Computed values

PET-OMat-S (machine-learned potential) run on Ca2Pd2Ru2SiGe3 [C2] finished: speed of sound (shear waves, polycrystal) = 2.814 km/s, Debye temperature derived from elastic moduli = 354.3 K
EAM (force field) run on PdPt5Ag2 [Immm] finished: speed of sound (shear waves, polycrystal) = 1.883 km/s, Debye temperature derived from elastic moduli = 256.6 K
PBEsol+D3 run on Mg4SeO3 [Pm-3m] finished: speed of sound (shear waves, polycrystal) = 4.726 km/s, Debye temperature derived from elastic moduli = 668.4 K
PBEsol run on Sr2CN2BrI [Cm] finished: speed of sound (shear waves, polycrystal) = 1.721 km/s, Debye temperature derived from elastic moduli = 197.0 K
SevenNet-l3i5 (machine-learned potential) run on Sr4PbTe4Se [Cm] finished: speed of sound (shear waves, polycrystal) = 1.758 km/s, Debye temperature derived from elastic moduli = 175.8 K
MACE-MPA-0+D3(BJ) (machine-learned potential) run on Sc4MoWN8 [F222] finished: speed of sound (shear waves, polycrystal) = 2.847 km/s, Debye temperature derived from elastic moduli = 407.7 K
PET-OMAD-S (machine-learned potential) run on Y3ScP4 [Pm-3m] finished: speed of sound (shear waves, polycrystal) = 3.485 km/s, Debye temperature derived from elastic moduli = 416.9 K
PET-MAD-S 1.6 (machine-learned potential) run on K4Au4Se3S [Pm] finished: speed of sound (shear waves, polycrystal) = 0.921 km/s, Debye temperature derived from elastic moduli = 96.15 K
PET-OMat-S (machine-learned potential) run on ordered TaW1.5Mo0.5 [Amm2] finished: speed of sound (shear waves, polycrystal) = 2.392 km/s, Debye temperature derived from elastic moduli = 312.4 K
PET-OMAD-S (machine-learned potential) run on ordered WSi0.25Ge1.75 [Imm2] finished: speed of sound (shear waves, polycrystal) = 3.446 km/s, Debye temperature derived from elastic moduli = 462.3 K
PET-OMat-S (machine-learned potential) run on Sc4Zr3TiIn4 [C2/m] finished: speed of sound (shear waves, polycrystal) = 2.574 km/s, Debye temperature derived from elastic moduli = 303.6 K
PBEsol run on LaLuS3 [Cmcm] finished: speed of sound (shear waves, polycrystal) = 2.559 km/s, Debye temperature derived from elastic moduli = 300.1 K
HSE12 run on TaWNiCu [Pmmm] finished: speed of sound (shear waves, polycrystal) = 2.248 km/s, Debye temperature derived from elastic moduli = 313.4 K
PBEsol run on CaTl2Br4 [C2/m] finished: speed of sound (shear waves, polycrystal) = 1.187 km/s, Debye temperature derived from elastic moduli = 122.0 K
PBEsol run on CsRbMg2Cl6 [Fm-3m] finished: speed of sound (shear waves, polycrystal) = 2.586 km/s, Debye temperature derived from elastic moduli = 292.0 K
PBEsol run on CuHg2GaTe3S [Cm] finished: speed of sound (shear waves, polycrystal) = 1.649 km/s, Debye temperature derived from elastic moduli = 181.5 K
HSE03 run on MgAgAlTe3 [Cm] finished: speed of sound (shear waves, polycrystal) = 1.793 km/s, Debye temperature derived from elastic moduli = 188.8 K
r2SCAN run on AlB4P4Sb [I-4] finished: speed of sound (shear waves, polycrystal) = 5.551 km/s, Debye temperature derived from elastic moduli = 748.3 K
PET-OMat-S (machine-learned potential) run on Zn3CdSeS2Te [Cm] finished: speed of sound (shear waves, polycrystal) = 2.142 km/s, Debye temperature derived from elastic moduli = 244.8 K
PET-OMat-S (machine-learned potential) run on LaIn2BiTeS3 [Pm] finished: speed of sound (shear waves, polycrystal) = 1.566 km/s, Debye temperature derived from elastic moduli = 165.8 K
PET-OMAD-S (machine-learned potential) run on TaW2N3 [R32] finished: speed of sound (shear waves, polycrystal) = 3.146 km/s, Debye temperature derived from elastic moduli = 481.2 K
Stillinger-Weber (force field) run on Cd4Hg2Se4TeS [Cm] finished: speed of sound (shear waves, polycrystal) = 1.991 km/s, Debye temperature derived from elastic moduli = 217.1 K
PET-OMAD-S (machine-learned potential) run on MgCd3Se4 [Cm] finished: speed of sound (shear waves, polycrystal) = 1.610 km/s, Debye temperature derived from elastic moduli = 178.9 K
PET-OMAD-S (machine-learned potential) run on ordered KSe0.25S0.75 [P3m1] finished: speed of sound (shear waves, polycrystal) = 2.050 km/s, Debye temperature derived from elastic moduli = 218.3 K
PBEsol run on CuInSO [C2/m] finished: speed of sound (shear waves, polycrystal) = 1.913 km/s, Debye temperature derived from elastic moduli = 249.0 K
MACE-MPA-0 (machine-learned potential) run on MgYCuAsP [Cm] finished: speed of sound (shear waves, polycrystal) = 2.874 km/s, Debye temperature derived from elastic moduli = 349.9 K
PBEsol run on KGaSe2 [C2/c] finished: speed of sound (shear waves, polycrystal) = 1.497 km/s, Debye temperature derived from elastic moduli = 161.1 K
PBEsol run on Cs5NaH4F2 [Cmmm] finished: speed of sound (shear waves, polycrystal) = 1.367 km/s, Debye temperature derived from elastic moduli = 150.1 K
PET-OMat-S (machine-learned potential) run on YZr3Co6Al2 [R3m] finished: speed of sound (shear waves, polycrystal) = 2.972 km/s, Debye temperature derived from elastic moduli = 403.6 K
SevenNet-l3i5 (machine-learned potential) run on Ag2Ga2SeSTe2 [C2] finished: speed of sound (shear waves, polycrystal) = 1.589 km/s, Debye temperature derived from elastic moduli = 176.0 K
SevenNet-l3i5 (machine-learned potential) run on BaSrPd2Ge6 [Amm2] finished: speed of sound (shear waves, polycrystal) = 1.607 km/s, Debye temperature derived from elastic moduli = 192.9 K
r2SCAN run on B5N4P [I-4] finished: speed of sound (shear waves, polycrystal) = 9.497 km/s, Debye temperature derived from elastic moduli = 1621 K